Calculated properties

DFT-PBEsol predicts that Sr3PBr3 [Pm-3m] has an elastic stiffness c44 of 13.99 GPa, a Poisson's ratio (Voigt–Reuss–Hill average) of 0.245, a vL (polycrystal) of 4.030 km s⁻¹, an aggregate shear-wave velocity VS of 2.342 km s⁻¹ and a Debye temperature ΘD from the average sound velocity of 241.5 K.